Computed values

We ran ωB97M-V/SMD//B3LYP-D4 with 12 explicit outer waters on the aqueous equilibrium [NbO(OH)4(H2O)]⁻ ⇌ [NbO2(OH)3]²⁻ + H2O + H⁺ (remark: this method missed its lab check; the method's mean absolute error on like measurements is 1.6 log units) and found that its pK_a at 25 °C is 11.3 and its standard reaction Gibbs energy at 25 °C is 64.3 kJ/mol.
We ran HSE06 on Cu_i in monoclinic HfO2 (charge 0, spin 1/2, about C1 symmetry, nucleus: Cu with 4 O at 1.95 to 2.37 Å and 4 Hf at 2.57 to 2.74 Å, part of the defect and with the most spin) (remark: this charge is never the stable one) and found that its site spin magnetisation (Voronoi-cell integration) is 0.262 electrons, its l = 0 projected spin population in the atom's PAW sphere is 0.074 electrons, its spin-up minus spin-down p occupation in the atom's PAW sphere is 0.031 electrons and its d-orbital spin population in the atom's PAW sphere is 0.013 electrons.